crystal	space group	case	method	remark	root mean square deviation (RMSD) of atomic positions from the lattice sites [Å]	largest principal strain against the perfect crystal at equal volume, in any cell, uncertain by up to 2 points [%]
Cu	Fm-3m	randomly placed Hf atoms on Cu sites, 12.0 per 100 lattice sites	GGA-PBEsol	-	0.20	1.4
ZrN	Fm-3m	sulfur atoms randomly occupying nitrogen lattice sites, defect-to-lattice-site ratio 12.0:100, corresponding to 24% of the nitrogen positions	GGA-PBEsol	-	0.18	0.5
MoSi2	I4/mmm	antisite disorder, long-range order parameter 0.76, where 1 is ordered and 0 random, begun with parallel moments	GGA-PBEsol	relaxed without spin	0.28	2.0
RuAl	Pm-3m	niobium atoms randomly occupying aluminum lattice sites, defect-to-lattice-site ratio 2.8:100, corresponding to 6% of the aluminum positions	GGA-PBEsol	-	0.03	0.1
Al3Sc	Pm-3m	phosphorus atoms randomly occupying aluminum lattice sites, defect-to-lattice-site ratio 5.8:100, corresponding to 8% of the aluminum positions	GGA-PBEsol	-	0.09	0.5
Mo	Im-3m	manganese atoms randomly occupying molybdenum lattice sites, c = 12.0/100 per lattice site, FM starting guess	GGA-PBEsol	from only two cells	0.04	0.1
Al	Fm-3m	palladium atoms randomly occupying aluminum lattice sites, 2.9 defects per 100 lattice sites	GGA-PBEsol	-	0.04	0.5